DFT results

We ran rev-vdW-DF2//r2SCAN+rVV10 on the reaction Ga* + NH3(g) → Ga(NH3)* at a top Ga atom (originally bonded to 5 F) on GaF3(01-12) at its fivefold site (2.01 nm² cell) (remark: not checked against measurements) and found that its ΔE_uptake of the ligand is -2.30 eV.
We ran PBE0-D3(BJ)//ωB97X-D3(BJ) on the abstraction Ga(C2H5)3(g) + H(g) → Ga(CH3CH)(C2H5)2(g) + H2(g) and found that its Δ_rH(298 K) is -37.5 kJ mol⁻¹.
When a tellurium-for-oxygen substitution in beta-gallia in #12 (on the O site with 3 Ga neighbours at a mean 1.91 Å, net spin 0 μB at charge +6 and 1 μB at charge +5, in a metastable form at charge +6) is calculated with DD-r2SCAN (remark: it has rearranged away from the named sites; the same atoms are lower as another defect; one charge is never the lowest (negative U); an unsure charge correction; from an extrapolated curve; such barriers missed their lab check, and real ones can be far lower), the height of the crossing point above the initial-state minimum in the configuration coordinate diagram, electron capture at q = +6 is 0.77 eV.
When the reaction OH* + OctPO3H2 → C8H18O3P* + H2O (OctPO3H2 = octylphosphonic acid) on non-crystalline Al2O3 with 7.2 surface OH groups per square nanometer (2.22 nm² cell, gas at 10 Pa) is calculated with transition-state theory on ωB97M-V//r2SCAN+rVV10 (remark: r2SCAN+rVV10 missed its lab check on sticking probabilities; includes a surface proton's move; no saddle was found; one patch of a glass that a learned potential made; other bonds change too; the path is probably at a poor site; the slab has a lower form; with estimated vibrations), the log10 of the site-normalised net rate (s⁻¹) at 150 °C, parallel reactions not considered is -0.9, the log10 of the site-normalised net rate (s⁻¹) at 250 °C, parallel reactions not considered is 2.0, the log10 of the site-normalised net rate (s⁻¹) at 350 °C, parallel reactions not considered is 3.7 and the log10 of the site-normalised net rate (s⁻¹) at 450 °C, parallel reactions not considered is 4.1.
When a surface Si atom (bonded to 3 Si, and to O of the adsorbate; 0.3 Å below the adsorbate-free surface's top heavy atom) beside reacted CF3COOH (split into C2F3O2 (on Si) and H (on Si)) on clean (100) surface of silicon with p(2×2) ordering of buckled dimers (coverage 0.85 per nm²) is calculated with HSE06 ΔSCF on r2SCAN+rVV10 geometries (remark: other products may be lower), the Si 2p3/2 XPS peak position on a binding-energy scale zeroed at the adsorbate-free surface's vacuum level and calibrated with one measured line is 105.26 eV and the Si 2p3/2 core-level shift with respect to the substrate line is 0.97 eV.
We ran r2SCAN+rVV10 on the reaction OH* + HCOOH → O2CH* + H2O on non-crystalline SiO2 with 4.1 surface OH groups per square nanometer (1.45 nm² cell) (remark: one patch of a glass that a learned potential made; other bonds change too; the slab has a lower form) and found that its newly formed Si-O bond length in the product is 1.68 angstrom.
We ran rev-vdW-DF2//r2SCAN+rVV10 on atomic F on unsupported 1L WS2 (coverage 0.72 per nm²) (remark: not checked against measurements) and found that its adsorption energy (negative if bound) is -1.66 eV and its adsorption energy using one-half the total energy of free F2 as the zero is -0.48 eV.
When Sn on Nb's site in ferroelectric LiNbO3 in R3c is calculated with r2SCAN with HSE06 band edges + a polaron self-interaction correction (remark: this method missed its lab check on levels), the zero-phonon line energy E_ZPL for capture of an electron by the defect with charge 0 is 3.81 eV, the reorganization energy for electron capture by the q = 0 defect is 1.30 eV, the mean phonon energy E_ph for capture of an electron by the 0 charge state is 55 meV, the lower bound on the HR factor for electron capture at charge 0 is 23.8, the classical electron capture barrier for charge state 0 is 1.22 eV and the PL FWHM (300 K, electron capture, initial charge 0) is 0.71 eV.
When the protolytic elimination of HCl from SiCl4 + CH3CH(CH3)OH to form SiCl3OCH(CH3)2 in the gas phase is calculated with ωB97X-D3(BJ), the bond length r(Si–Cl) (reactant 1, reacting bond) is 2.02 angstrom, the Si-Cl Mayer BO (reacting bond, reactant 1) is 1.25, the Si partial charge in the first reactant (Hirshfeld scheme) is 0.34 e, the d(H–O) of the reacting bond in the second reactant is 0.96 angstrom and the H–O Mayer bond order in the second reactant (reacting bond) is 0.98.
We ran r2SCAN on H_O (one H on an O site) in amorphous In-Ga-Zn oxide with In:Ga:Zn = 4:1:1 (remark: a learned potential made the glass; not checked against measurements; leaves out levels buried in the valence band; some of its traps are shallow in r2SCAN, and may ionise in a larger cell) and found that its site-to-site spread (SD) of the occupied defect Kohn-Sham eigenvalue, charge state -1 is 0.28 eV.
When an isolated H⁰–Kr⁰ atom pair (lowest electronic state found, spin-unrestricted) is calculated with scalar-relativistic r2SCAN, the spin-squared expectation value ⟨S²⟩ at 0.05 Å is 0.75, the spin-squared expectation value ⟨S²⟩ at 0.07 Å is 0.75, the spin-squared expectation value ⟨S²⟩ at 0.1 Å is 0.75, the spin-squared expectation value ⟨S²⟩ at 0.125 Å is 0.75, the spin-squared expectation value ⟨S²⟩ at 0.15 Å is 0.75 and the spin-squared expectation value ⟨S²⟩ at 0.2 Å is 0.75.
We ran RPBE on HBr adsorbed on W(110), with half a layer of O in threefold hollows (2×1) (coverage 0.88 per nm², reacted: split into Br (on W) and H (on W), 1 Br-H bond opened) (remark: not checked against measurements; other products may be lower) and found that its ΔE_ads, reactive, from the gas phase (exothermic < 0) is -1.45 eV.
We ran HSE06 on r2SCAN geometries on an O atom (bonded to 3 In and 1 Ga; 2.86 Å from the defect) at an O vacancy (charge 0; the missing O was bonded to 1 In, 1 Ga and 1 Zn; nearest metals Ga at 1.5 Å, In at 1.9 Å, Zn at 2.5 Å, Ga at 3.4 Å and Zn at 3.5 Å) in amorphous 2:1:1 indium-gallium-zinc oxide (remark: such values missed their lab check; a learned potential made the glass) and found that its C_Q(¹⁷O) is 2.07 MHz.
When Ru on Hf's site in monoclinic HfO2 in P21/c (net spin 0 μB at charge -2 and 1 μB at charge -3) is calculated with r2SCAN (remark: a lower electronic state was found; one charge is never the lowest (negative U); such energies were too low in their lab check), the vertical absorption energy for exciting an electron from the defect at charge -3 to the conduction band is 2.80 eV.
When Pca21-phase Hf0.5Zr0.5O2 with tin on 6.25% of its cation sites and charge-uncompensated vacancies on 3.12% of its O sites (stress-free, one quasi-random Hf15Zr15Sn2O62 cell, single domain, axis 1 the long one and 3 along the polarization as counted from fluorite) is calculated with r2SCAN (remark: not checked against measurements), the piezoelectric modulus e33 is -1.14 C/m², the piezoelectric modulus e31 is -1.95 C/m², the piezoelectric modulus e32 is -1.75 C/m², the piezoelectric modulus e15 is -0.39 C/m² and the piezoelectric modulus e24 is 0.62 C/m².
When an arsenic-for-tantalum substitution in B-tantalum(V) oxide in #15 is calculated with HSE06 (remark: a charge may not be stable; the host's gap is unsure), the (+/0) thermodynamic transition level above the valence band edge is 0.88 eV and the (+/0) thermodynamic transition level below the conduction band edge is 3.88 eV.
When the gas-phase dissociation BMe2(NEtMe) → BMe(NEtMe) + CH3 is calculated with B2GP-PLYP-D3(BJ)//ωB97X-D3(BJ) (remark: not checked against measurements), the bond dissociation energy at 0 K is 4.24 eV.
When a hydrogen-for-phosphorus substitution in zinc-blende gallium monophosphide in #216 (neutral, H relaxed off the site, like an interstitial beside a vacancy) is calculated with r2SCAN + T-matrix and Boltzmann transport (remark: this method missed its lab check), the lattice thermal conductivity (LTC) with 1 × 10^17 defects/cm^3 at T = 300 K is 103 W m⁻¹ K⁻¹, the phonon thermal conductivity at 300 K and a defect density of 1 × 10¹⁸ cm⁻³ is 96.7 W m⁻¹ K⁻¹, the lattice thermal conductivity κ_l (300 K, 1e19 defects/cm³) is 68.7 W m⁻¹ K⁻¹, the κ_ph (T = 300 K, N_def = 1 × 10²⁰ cm⁻³) is 32.2 W m⁻¹ K⁻¹ and the lattice thermal conductivity κ_L (300 K, 1e21 defects/cm³) is 13.3 W m⁻¹ K⁻¹.
We ran G0W0 from r2SCAN + r2SCAN relaxation energies on Ta on Si's site in α-Si3N4 in P31c (on the 6c site with 4 N neighbours at a mean 1.74 Å) (remark: spin-orbit coupling matters here, and is left out; less sure for a partly filled d or f shell; a charge may not be stable; an unsure finite-size correction; the carriers may be the host's own; the host's gap may be too narrow; not converged with the cell's size; not checked against measurements) and found that its (3-/4-) thermodynamic transition level above the valence band edge is 6.30 eV.
When gas-phase bond cleavage in SnH2F2⁻ yielding SnH2F + F⁻ is calculated with ωB97M-V//ωB97X-D3(BJ) (remark: not checked against measurements), the fragmentation energy at 0 K is 2.58 eV.
We ran HSE06-D3(BJ)//r2SCAN+rVV10 on the etch step HBr(g) → Br (on 3 Y) + H (on 1 O) (HBr splitting its H-Br bond, starting over Y and O) on clean bixbyite Y2O3(111) surface (1.94 nm² cell) (remark: not checked against measurements) and found that its reaction energy ΔE_r (product relative to isolated reactants) is -3.76 eV.
When an isolated Cl⁰–Sb⁰ atom pair (lowest electronic state found, relative to the separate atoms) is calculated with scalar-relativistic ωB97M-V (remark: not checked against measurements), the pair potential V(r) at r = 2 Å is -1.838 eV and the pair potential V(r) at r = 2.2 Å is -3.042 eV.
When an O atom (neighbours Ga at 1.86 Å (which has 5 O), Ga at 1.88 Å (5 O), Zn at 1.89 Å (4 O); 2.9 Å from the defect) at an O vacancy holding one H (charge -1; as H on metal; the missing O was bonded to 1 In, 2 Ga and 1 Zn; nearest metals Zn at 1.8 Å, Ga at 2.2 Å, Ga at 2.4 Å, In at 2.5 Å and Ga at 2.9 Å) in amorphous InGaZnO4 is calculated with r2SCAN ΔSCF (remark: not checked against measurements; a learned potential made the glass; it may ionize in a larger cell; metals trap two of the electrons, and in HSE06 such forms are almost never as stable as charge +1; includes a lasting rearrangement of the glass; without the cell's charged background, about 0.2 eV higher per unit of positive charge), the ΔBE(O 1s) relative to the O mean in the defect-free film is -0.28 eV.
We ran LAK on r2SCAN geometries on an In atom (bonded to 5 O; 2.50 Å from the defect) at an O vacancy holding one H (charge -1; as H on metal; the missing O was bonded to 3 In and 1 Ga; nearest metals Ga at 1.4 Å, In at 2.0 Å, In at 2.5 Å, In at 3.6 Å and Ga at 3.9 Å) in amorphous In-Ga-Zn oxide (In:Ga:Zn = 3:1:1) (remark: such values missed their lab check, which had only other elements; a learned potential made the glass; metals trap two of the electrons, and in HSE06 such forms are almost never as stable as charge +1) and found that its C_Q (e²qQ/h) of ¹¹⁵In is -211 MHz.
When the reaction CoBr* + Cl* → Co vacancy + CoClBr(g) at a top Co atom (originally bonded to 5 Cl) on CoCl2 (10-14) surface (1.49 nm² cell) is calculated with RPBE//r2SCAN+rVV10 (remark: not checked against measurements), the energy change on desorption of the etch product is 0.80 eV.
We ran ωB97M-V//ωB97X-D3(BJ) on the gas-phase ion-pair formation e⁻ + SnH3F → SnH3⁺ + F⁻ + e⁻ (remark: not checked against measurements) and found that its thermodynamic threshold energy at 0 K is 9.23 eV.
We ran transition-state theory with Eckart tunneling on PW6B95-D3(BJ)//ωB97X-D3(BJ) on the oxidative addition step Ir(acac)(CO) (g) + CH3CH2I (g) → Ir(C2H5)(acac)I(CO) (g) (acac: acetylacetonate) (remark: the same calculation in ωB97M-V missed its lab check on rates; overstated, as the saddle lies below the reactants; may be far slower at low pressure; backside and radical paths weren't searched) and found that its log10 rate constant (cm3 molecule-1 s-1, 100 °C, high-P limit) is -9.7, its log10 rate constant (cm3 molecule-1 s-1, 200 °C, high-P limit) is -9.8, its log10 rate constant (cm3 molecule-1 s-1, 300 °C, high-P limit) is -10.5 and its log10 rate constant (cm3 molecule-1 s-1, 400 °C, high-P limit) is -11.1.
When an isolated Mn⁰–Cd⁰ atom pair (lowest electronic state found, spin-unrestricted) is calculated with scalar-relativistic r2SCAN, the spin-squared expectation value ⟨S²⟩ at 1.3 Å is 8.76, the spin-squared expectation value ⟨S²⟩ at 1.4 Å is 4.24, the spin-squared expectation value ⟨S²⟩ at 1.5 Å is 9.13, the spin-squared expectation value ⟨S²⟩ at 1.6 Å is 9.06, the spin-squared expectation value ⟨S²⟩ at 1.8 Å is 9.02 and the spin-squared expectation value ⟨S²⟩ at 2 Å is 9.03.
We ran HSE06 on r2SCAN geometries on an O atom (bonded to 3 Ga; to 1 In and 2 Ga without the defect; 3.34 Å from the defect) at an O vacancy (charge 0; the missing O was bonded to 3 In and 1 Ga; nearest metals Ga at 1.7 Å, In at 2.2 Å, In at 2.5 Å, In at 2.6 Å and Zn at 3.1 Å) in amorphous 1:3:2 indium-gallium-zinc oxide (remark: such values missed their lab check; a learned potential made the glass) and found that its C_Q(¹⁷O) is -3.35 MHz.
When an isolated Na⁰–As⁰ atom pair (lowest electronic state found, the interaction energy over the bare nuclei's repulsion) is calculated with scalar-relativistic r2SCAN (remark: not checked against measurements), the screening function Φ(R = 1.8 Å) is 0.00102, the screening function Φ(R = 2 Å) is 0.000356, the screening function Φ(R = 2.2 Å) is -0.000158 and the screening function Φ(R = 2.4 Å) is -0.000475.
When a Ti atom (bonded to 3 N at 2.05 to 2.14 Å, 1 O at 2.19 Å and 1 Hf at 3.46 Å; in the electrode's outer plane that the polarization points away from) in a stack of o-Hf0.5Zr0.5O2 layer with a TiN(111) electrode on each side is calculated with PBEsol ΔSCF on r2SCAN geometries (remark: atoms' shifts narrowly missed their lab check; one small model of the interface; the stack's own moments are left out), the titanium 2p3/2 photoelectron binding energy E_b below the Fermi level, calibrated to one experimental reference line is 455.10 eV, the ΔBE (Ti 2p, vs. electrode-interior mean) is -0.46 eV, the initial-state contribution to the Ti 2p core-level shift relative to the mean line inside the electrode is -0.38 eV and the Ti 2p ΔBE (screening contribution, vs. electrode-interior average) is -0.08 eV.
When Si(CH3)2(OC(CH3)(CHC(CH3)(O))) adsorbed on Co(0001) is calculated with rev-vdW-DF2, the total net Bader charge summed over the adsorbate atoms is -0.51 e, the adsorbate-induced work function change, one adsorbate per 1.33 nm² is -0.98 eV and the highest-frequency harmonic mode of the adsorbate is 3042 cm^-1.